[PBEsol] K4ThO4 in #12: lowest optical phonon frequency at Γ (imaginary shown as negative) = 94.91 cm⁻¹
[HSE06] AuAl in #129, (100) surface plane, d_slab = 10.6 Å: calculated E_gap = 0.00 eV; vs lab value: bulk AuAl (phase not stated): band gap 0 eV (metallic, no gap)
[HSE06] Sc4Ni5Zn in #123, neutral point defect C_i, 40-atom cell, chemical potentials of the pure elements (remark: doubtful: it includes the strain energy of another functional's geometry): formation energy = -0.40 eV
[r2SCAN] quadruple perovskite CaMn3V4O12, point defect Se_O, site fraction 1/24: DOS within ~0.4 eV of EF = 0.285 states/eV per atom, spin polarization around the Fermi energy = 99.94 %, net spin magnetisation per cell = 38 μB, maximum local spin moment = 4.183 μB
[r2SCAN] Sr3Mg4Y in #123, neutral point defect Sr_i, 32-atom cell, chemical potentials of the pure elements: formation energy = 2.39 eV
[LDA] Rh2NiZn3 in #164, point defect Al_Zn (next to 1 Ni, 7 Rh and 6 Zn), site fraction 1/18 (remark: doubtful: it includes the strain energy of another functional's geometry): substitutional energy = -1.68 eV
[HSE06] BeAg2I4 in #121, (101) surface plane, d_slab = 16.7 Å: electron affinity (EA) = 2.99 eV
[r2SCAN] Ce4Fe3B6 in #166, neutral point defect V_Fe (6-fold site), 52 atoms/cell (remark: doubtful): DOS within ~0.4 eV of EF = 0.949 states/eV per atom, spin polarization around the Fermi energy = -17.62 %, net spin magnetisation per cell = 6.472 μB, maximum local spin moment = 3.072 μB